Task: estimate the PET-OMat-S (machine-learned potential) result for TiRhAu (C2/c, monoclinic) (on the lattice of TiRhCu) (remark: without LO-TO splitting).
Answer: maximum zone-center phonon frequency (no LO-TO splitting) 289 cm-1

Q: What does HSE06 give for Ag5Al (P4/mmm) (-0.75% uniaxial strain along [100]) (remark: without LO-TO splitting)?
A: The maximum zone-center phonon frequency (no LO-TO splitting) is 232 cm-1.

Q: What does r²SCAN give for Ag2BiGaS4 (I-4, tetragonal) (on the lattice of Ag2BiGaSe4) (remark: without LO-TO splitting)?
A: The maximum zone-center phonon frequency (no LO-TO splitting) is 287 cm-1.

Task: estimate the LDA result for SnN (P-62m, hexagonal) (remark: without LO-TO splitting).
Answer: maximum zone-center phonon frequency (no LO-TO splitting) 414 cm-1